DFT results

r2SCAN-D4//ωB97X-D3(BJ) gives the reactant complex of the gas-phase abstraction Al(C2H5)3 + CH3 → Al(CH3CH)(C2H5)2 + CH4 (doublet) (remark: not checked against measurements) an enthalpy relative to the separated reactants at 298 K of -32.4 kJ mol⁻¹.

TASK on r2SCAN geometries gives 4H-SiC (P63mc) with Sb on 2.78% of the Si sites (1.3×10²¹ cm⁻³) (periodic array of neutral dopants, site beside 4 C (quasi-cubic), at the undoped r2SCAN lattice, site symmetry 3m, no spin-orbit coupling) (remark: not checked against measurements; another form is close in energy, and other methods may prefer it) an EF relative to the CB edge (undoped host, equal number of excess electrons, jellium countercharge) of 0.433 eV.

HISS gives an O vacancy with added N near the interface of amorphous Al2O3 on amorphous InGaZnO4 (1.5 Å into the amorphous InGaZnO4 from interface 1) (remark: one site in one model; the passivant doesn't stay bonded at the defect; the defect moves or rebonds away from this site; a nearby site is lower; a lower state of another sort isn't counted; its depth differs with its charge; the same calculation in HSE06 missed its lab check) a Fermi level above the amorphous InGaZnO4 VBM at which charge states +4 and +3 have equal formation energy of 1.97 eV.

r2SCAN ΔSCF on r2SCAN+rVV10 geometries predicts that a Sn atom (in Cl3H2HfO3Sn; bonded to 3 O, and to 2 O of the surface) of the adsorbed product of the step Sn-O-H* + HfCl4 → Sn-O-HfCl3* + HCl (earlier: SnCl4 binds at O-H and loses Cl as HCl, then H2O replaces the grafted group's Cl with OH, releasing HCl (three times)) on OH-terminated α-cristobalite SiO2(101) bearing 4.9 single Si–OH groups per square nanometer (areal coverage of 0.61 per square nanometer) (remark: its lab check passed, but had no case like this; its calibration, in a metal, may not carry over; the product may have lower forms) has a Sn 3d5/2 core-electron binding energy (CEBE) from the adsorbate-free substrate's vacuum level on a scale anchored to one measured line of 493.80 eV.

RPBE//PBE0-D3(BJ) gives the gas-phase reaction Al(CH3CH(CH2)CH3)Br2 → Al(CH3)Br2 + CH3CHCH2 (remark: the same calculation in ωB97M-V missed its lab check on main-group barriers) an enthalpy of activation at 298 K for a single step of 139.6 kJ mol⁻¹.

r2SCAN on r2SCAN+rVV10 geometries gives reacted GeH4 (split into GeH3 (on Mo) and H (on Mo)) on Mo(110) surface with a 1/2 ML (2×1) oxygen overlayer in threefold sites (areal coverage of 0.89 per square nanometer) (remark: other products may be lower) a work function (WF) of the surface with the adsorbed species of 5.00 eV.

RPBE//rev-vdW-DF2 predicts that the reaction AlH2I* → AlH2* + I* on Al-terminated γ-TiAl(110) (remark: this method puts whole depositions too far uphill; a bond is so stretched that an adsorbate may be little more than its pieces) has an energy of reaction with all species adsorbed separately of 0.31 eV.

transition-state theory on optB88-vdW//r2SCAN+rVV10 (no better than guessing on published processes) gives the initial uptake of tetrakis(dimethylamido)hafnium after the inhibitor 1-hexyne (100 Pa; a layer with a one-molecule gap in each cell wherever it stays) on W(110) (bare) against a-Si3N4 terminated by NH2 at 4.3 per nm² and NH at 4.3 per nm² (precursor gas at 10 Pa) (remark: r2SCAN+rVV10 missed its lab check on sticking probabilities; first steps on ideal surfaces, not a film's selectivity; one patch of a glass that a learned potential made; the slab has a lower form; this approach missed its lab check on selectivity; uptake on W(110) is rough) a decadic logarithm of the uptake rate ratio r(W(110))/r(Si3N4) at 150 °C of -20.9, a decadic logarithm of the uptake rate ratio r(W(110))/r(Si3N4) at 250 °C of -17.3 and a decadic logarithm of the uptake rate ratio r(W(110))/r(Si3N4) at 350 °C of -14.6.

HSE06 ΔSCF on r2SCAN geometries gives the oxygen interstitial adjacent to substitutional gold in diamond cubic Si (#227) (charge +1, atom: Si with 1 O at 1.63 Å, 2 Si at 2.33 Å and 1 Au at 2.42 Å, 1.6 Å from the defect) (remark: such values missed their lab check; one k-point can split like atoms by about 0.3 eV; the frozen core may make Si's shifts 10 to 20% too large) a Si 2p XPS chemical shift relative to the defect-free host of 1.07 eV.

LAK ΔSCF on r2SCAN geometries predicts that a Ga atom (neighbours O at 1.83, 1.85 and 1.90 Å; H at 1.58 Å; nearest metal Ga at 3.09 Å; 1.58 Å from the defect) at an O vacancy holding one H (charge +1; as H on metal; the missing O was bonded to 1 In and 3 Ga; nearest metals Ga at 2.0 Å, Ga at 2.3 Å, Ga at 2.4 Å, In at 2.5 Å and Ga at 3.7 Å) in a-InGaZnO4 (remark: not checked against measurements; a learned potential made the glass; without the cell's charged background, about 0.2 eV higher per unit of positive charge) has a Ga 2p BE shift vs. mean Ga BE of the defect-free film of -0.08 eV.

scalar-relativistic PBE0 predicts that an isolated pair of neutral S and Ni atoms (lowest electronic state found, relative to the separate atoms) (remark: not checked against measurements) has an interaction energy ΔE_int at 1.8 Å of -3.140 eV.

r2SCAN on r2SCAN+rVV10 geometries predicts that a C atom (bonded to 3 F and C; one of 2 alike) of intact adsorbed hexafluoroacetylacetone (enol) on (2×2)-O/Ru(0001) (0.25 ML, hcp hollow) (areal coverage of 0.99 per square nanometer) has a C Bader charge (ground state) of 1.80 e, a C Bader charge (core-hole state, incl. hole charge) of 0.84 e, a change in adsorbate Bader electron population from the ground state to the core-hole state (overestimates electron transfer) of 0.63 and a max–min spread in initial-state C 1s chemical shifts among like atoms of 0.06 eV.

r2SCAN+rVV10 gives perovskite-type SrTiO3 in which hafnium replaces 4 of the titanium atoms in 8 formula units (one quasi-random cell, stress-free, space group Cc) (remark: not checked against measurements) an effective coordination number of Ti of 5.6, a maximum Ti displacement from the ideal position of 0.12 Å, a mean Hf–X distance (X = bonded atom) of 2.060 Å, a shortest bond distance involving hafnium of 2.030 Å, an effective coordination number of Hf of 6 and a maximum Hf displacement from the ideal position of 0.03 Å.

RPBE on rescaled rev-vdW-DF2 geometries predicts that Ga in place of one Ir atom 4.6 Å below the stepped Ir(211) surface (remark: the same calculation in rev-vdW-DF2 missed its lab check on pure metals) has a reaction energy of Ga-for-Ir substitution by GaH3 gas, with 3/2 H2(g) and solid Ir as by-products of -1.33 eV.

r2SCAN ΔSCF on HSE06 geometries gives a Si atom (bonded to 3 O at 1.62 to 1.65 Å and 1 Ge at 2.42 Å; 0.2 Å into the amorphous SiO2 from the interface) in a stack of unstrained Si0.5Ge0.5(001) with an overlayer of SiO2 (remark: atoms' shifts narrowly missed their lab check; one small model of the interface; the alloy is an ordered stand-in; the frozen core made Si's shifts 12% too large in test molecules; includes this model's interface dipole) a ΔEB(Si 2p) referenced to the average line position inside the Si0.5Ge0.5 of 2.75 eV.

transition-state theory on optB88-vdW//r2SCAN+rVV10 gives the reaction [C4H9S]* + MoCp2H2 → H* + [C4H9S]MoH(C5H5)2 (MoCp2H2 = bis(cyclopentadienyl)dihydridomolybdenum) at a full inhibitor layer of butanethiol (bound by BuSH → C4H9S* + ½ H2; 5.6 per nm²), less one molecule per cell, on bare TiN(100) slab (lateral cell area 1.78 nm², under 10 Pa of gas) (remark: not checked against measurements; a higher saddle may lie on the way; from a constrained structure, not a true saddle; other bonds change too; the reference layer relaxed to a lower form; with estimated vibrations) a log10 of the site-normalised net rate (s⁻¹) at 150 °C, parallel reactions not considered of -26.4, a log10 of the site-normalised net rate (s⁻¹) at 250 °C, parallel reactions not considered of -21.5 and a log10 of the site-normalised net rate (s⁻¹) at 350 °C, parallel reactions not considered of -18.2.

PBE0-D3(BJ)//ωB97X-D3(BJ) gives the product complex of the gas-phase reaction Si(CH3)2(N(CH3)2)2 + SiH(OSiH3)3 → SiH(CH3)2(N(CH3)2) + Si(OSiH3)3(N(CH3)2) (singlet; second reactant: a molecular model of a hydride; surface modeled: silica) (remark: not checked against measurements) an enthalpy relative to the separated reactants at 298 K of -35.0 kJ mol⁻¹.

HSE gives Al5Mo (R-3c) (r2SCAN structure) a ρ₀λ product along a (constant mean free path approximation) of 22.8 ×10⁻¹⁶ Ω m², a ρ₀λ product along c (constant mean free path approximation) of 20.1 ×10⁻¹⁶ Ω m² and a product of bulk resistivity and electron mean free path ρ0λ (constant λ, conductivity averaged over directions) of 21.8 ×10⁻¹⁶ Ω m².

HSE predicts that a Si dangling bond (backed by three C) near the interface of SiO2 on the polar faces of 4H-SiC (0.8 Å into the 4H-SiC from interface 1, the Si face, (0001), of 4H-SiC against SiO2, total charge +1, reaction: Si-H → bare Si + H in a nearby bond) (remark: one path at one site in one model; an end point may not be fully relaxed; this method missed its lab check) has an energy of the final state relative to the neutral passivated site alone and a hole at the valence edge of 4H-SiC of 2.05 eV.

harmonic transition-state theory on rev-vdW-DF2 predicts that the reaction SiH2Br2* → SiH2Br* + Br* on Si-terminated tetragonal WSi2(112) (remark: this method missed its lab check on barriers) has a log10 k_fwd (s⁻¹) at 200 °C of 10.6, a log10 k_fwd (s⁻¹) at 300 °C of 10.8, a log10 k_fwd (s⁻¹) at 400 °C of 11.0, a log10 of the reverse rate constant in s⁻¹ at 300 °C, per site at unit coverages of -1.2 and a log10 of the reaction probability per incident gas molecule at 300 °C of -1.8.

r²SCAN gives a lithium-on-gallium substitution in wurtzite GaN (charge 0, Cs but nearly C3v symmetry, local vibrational mode: the 5th highest of 5, in a phonon gap) (remark: its lab check passed, but had no case like this) a harmonic frequency of 364 1/cm, a vibrational frequency in the harmonic approximation with lithium-6 rather than lithium-7 in the defect centre of 378 1/cm and a harmonic frequency ω with nitrogen-15 substituted for one nitrogen-14 atom at a distance of 1.99 Å from the defect's lithium of 362 1/cm.

scalar-relativistic MP2 predicts that the Sc + Pt system (two neutral atoms in free space) (lowest state found, impact parameter b = 0, vs. Ecm) (remark: not checked against measurements; lacks spin-orbit coupling, which matters here; far from CCSD(T), as second order isn't enough) has an apsis of the collision at 1 eV of 1.607 Å, an apsis of the collision at 3 eV of 1.562 Å and an apsis of the collision at 10 eV of 1.458 Å.

ωB97X-D3(BJ) predicts that gaseous MoCl5(SMe)⁺ (doublet, rearranged, cation of: pentachloro(methanethiolato)molybdenum) has a Hirshfeld charge on Mo of 0.63 e, a minimum Hirshfeld atomic charge q(Cl) of -0.09 e, a most positive Hirshfeld charge on a single Cl atom of 0.14 e, a Hirshfeld spin on Mo of 0.79, a lowest spin population on an individual chlorine atom from Hirshfeld analysis of -0.01 and a highest chlorine atomic spin population (Hirshfeld) of 0.08.

r2SCAN+rVV10 gives the reaction O-H* + Ti(OiPr)4 → O-Ti(OiPr)3* + iPrOH (first ligand exchange) on α-Al2O3(0001), hydroxylated, 15.3 bridging OH groups/nm² (in-plane supercell area 1.37 nm²) (remark: not checked against measurements) an adsorption energy of the reactant before it reacts (negative values mean binding) of -1.66 eV, an E_rxn (separated products vs. separated reactants) of -0.88 eV, an energy of the separated products relative to the separated reactants, at the best site found of -1.26 eV, a reaction energy ΔE, separated reactants → adsorbed products (before desorption) of -1.79 eV and a desorption energy of the volatile product of 0.90 eV.